r2SCAN on r2SCAN+rVV10 geometries run on bare θ-TaN(0001), ending in Ta, surface Ta atom (bonded to H and 3 N, and to Si of the adsorbate; level with the adsorbate-free surface's top heavy atom) beside reacted SiMe3(NMe2) (split into C4H12NSi (on Ta), CH2 (on Ta) and H (on Ta)), adsorbed at a surface density of 1.12 × 10¹⁴ per cm² (remark: the surface is metastable, as it has a lower form; other products may be lower) finished: net Bader charge of the tantalum atom in the ground state = 1.10 e, Bader atomic charge q(Ta) in the core-hole final state, hole charge counted = 0.43 e